InGaZnO4 in the amorphous phase, Ga atom (bonded to 4 O; 3.92 Å from the defect) at an O vacancy holding one H (charge -1; as H on metal; the missing O was bonded to 1 In, 1 Ga and 1 Zn; nearest metals Ga at 1.4 Å, In at 1.7 Å, Zn at 2.2 Å, Zn at 3.3 Å and In at 3.5 Å) | DFT (r2SCAN) (remark: such values missed their lab check; a learned potential made the glass; metals trap two of the electrons, and in HSE06 such forms are almost never as stable as charge +1) | ⁷¹Ga quadrupolar coupling constant C_Q: 21.8 MHz | asymmetry parameter of the nuclear quadrupole interaction: 0.16